Cs2Rb2Na8AsP3 (Fmm2) by DFT-PBEsol -> ΔE$_{mix}$ vs. Pmm2 CsRbNa$_4$As$_2$ and Pmm2 CsRbNa$_4$P$_2$ 0.210 meV per atom